Task: estimate the RPBE//r2SCAN+rVV10 result for F-bearing a-HfO2 in a rearranged geometry after 1:2 exchange of O for F at 2.5 O sites/nm² (surface area of 1.20 nm² per cell) (remark: a rebuilt layer, which a real surface needn't reach; one patch of a glass that a learned potential made; the slab may be too thin).
Answer: shift of the vacuum level from the unmodified surface, relative to the potential deep in the slab 0.41 eV

Task: estimate the CCSD(T)//ωB97X-D3(BJ) result for the gas-phase ion-pair formation e⁻ + SiH2(thf) → SiH2⁻ + THF⁺ + e⁻ (thf: tetrahydrofuran) (remark: not checked against measurements).
Answer: thermodynamic threshold energy at 0 K 9.27 eV

Task: estimate the DD-r2SCAN result for C incorporated on the O sublattice (C_O) in monoclinic Ga2O3 (3-coordinate O site, mean O–Ga bond length 1.87 Å, spin-only moments 1 μB (charge +1) and 0 μB (charge 0)) (remark: one charge is never the lowest (negative U); the host also self-traps holes; such values missed their lab check).
Answer: emission FWHM at 0 K for hole capture in charge state 0 0.57 eV

Task: estimate the ωB97M-V//ωB97X-D3(BJ) result for gaseous GaMe2(nPr) (name: dimethyl(propyl)gallium).
Answer: energy of the optimised cation relative to the vertically ionised molecule -0.98 eV